Calculated properties

1. alpha-Al2O3 (R-3c), Pt on Al's site, charge +2, spin 1/2, about C1 symmetry, nucleus: O with 3 Al at 1.91 to 2.10 Å and 1 Pt at 1.96 Å, 1.96 Å from the atom with the most spin: r2SCAN on HSE06 geometries quadrupole coupling eQVzz/h of ¹⁷O -6.13 MHz, net spin on the atom (in its Voronoi cell) 0.029 electrons